Computed values

Q: What does PET-OMat-S (machine-learned potential) give for the (110) surface of W5Mo in C2/m (6.0 Å film)?
A: The surface energy is 3.5 J/m².

Task: estimate the DFT (LDA) result for the (110) surface of Mg4ScRh5 in P4/mmm (6.6 Å film) (remark: doubtful: it includes the strain energy of another functional's geometry).
Answer: surface energy 2.1 J/m²